DFT results

r²SCAN+rVV10 predicts that cubic TiRuCu4 (space group F-43m) has a DOS near EF (about ±0.2 eV) of 0.980 states/eV per atom.
DFT-LDA predicts that orthorhombic HfTi2N (space group Cmmm) has a DOS near EF (about ±0.2 eV) of 0.422 states/eV per atom and an avg. Fermi velocity vF of 3.827 10⁵ m/s.